amorphous HfO2 with 6.7 F per nm², surface Hf atom (bonded to 5 O and F, and to Cl of the adsorbate; 3.4 Å below the adsorbate-free surface's top heavy atom) beside intact adsorbed ZrCl4, coverage 0.84 per nm² | r2SCAN ΔSCF on r2SCAN+rVV10 geometries (remark: its lab check passed, but had no case like this; one small patch, and a learned potential made the glass; the surface is metastable, as it has a lower form; its calibration, in a metal, may not carry over; a bond of the surface opens; less sure for a transition metal in a compound) | Hf 4f7/2 binding energy (referenced to the vacuum level of the adsorbate-free surface, calibrated to one measured line): 22.48 eV